DFT results

OH/H-terminated AlN(10-10) surface, with one OH atop every topmost Al and one H atop every topmost N, recoil ejection of Al(OH) from the surface, kick along the outward normal to the group Al(OH) as a whole, which has 3 Al-N bonds to the surface and whose Al lies 2.16 Å below the highest atom, 0.93 nm² cell at 0 K, one trajectory after a recoil of 15.55 eV / r2SCAN molecular dynamics / magnetic moment within the Al(OH)'s atomic spheres (at 6.57 fs): 0.00 μB / magnetic moment within the Al(OH)'s atomic spheres (at 13.5 fs): 0.00 μB / magnetic moment within the Al(OH)'s atomic spheres (at 21.32 fs): 0.00 μB / magnetic moment within the Al(OH)'s atomic spheres (at 31.78 fs): 0.00 μB / magnetic moment within the Al(OH)'s atomic spheres (at 43.78 fs): 0.14 μB / magnetic moment within the Al(OH)'s atomic spheres (at 58.78 fs): 0.23 μB